Calculated properties

At the DFT (LDA) level, a two-dimensional structure of BiSbTe<sub>3</sub> (+2% in-plane biaxial strain) shows a valence band maximum below the vacuum level of 5.4 eV. According to DFT-PBE, a two-dimensional structure of WS<sub>2</sub> (+1.2% in-plane biaxial strain) has a valence band maximum below the vacuum level of 5.6 eV.